1. tetragonal CsKRb2Mg4Bi4 (#107): AM05 mean electron effective mass 0.06 electron masses
2. rhombohedral Ga4AlPAs4 (#160): TM mean electron effective mass 0.08 electron masses
3. triclinic AuAsSe4 (#2): rVV10 mean electron effective mass 0.60 electron masses
4. RbLiSO4 (F-43m): vdW-DF2 mean electron effective mass 0.60 electron masses
5. hexagonal SbSeI (#186): rev-vdW-DF2 mean electron effective mass 2.56 electron masses
6. orthorhombic TiSi3C4 (#38): r²SCAN (remark: doubtful) mean electron effective mass 0.56 electron masses
7. triclinic In3GaS4Te2 (#1): SCAN+rVV10 mean electron effective mass 0.21 electron masses
8. tetragonal NaLiGa2Se4 (#82): PBEsol mean electron effective mass 0.23 electron masses
9. monoclinic CsAuS3 (#15): LDA (remark: doubtful) mean electron effective mass 0.95 electron masses
10. cubic CsKTa2O6 (#225): r²SCAN mean electron effective mass 0.42 electron masses
11. rhombohedral Ga4Al3As3Sb4 (#160): HSEsol (remark: doubtful: the gap is so narrow that the bands may be inverted) mean electron effective mass 0.06 electron masses
12. monoclinic TiSiO4 (#13): PBEsol mean electron effective mass 1.53 electron masses
13. rhombohedral InAl4P5 (#160): HSEsol mean electron effective mass 0.32 electron masses
14. orthorhombic In2SSe2 (#44): r2SCAN+D4 mean electron effective mass 0.16 electron masses
15. tetragonal HfSiS4 (#141): PBEsol mean electron effective mass 0.33 electron masses
16. tetragonal KNa2BiO4 (#121): PBEsol mean electron effective mass 0.51 electron masses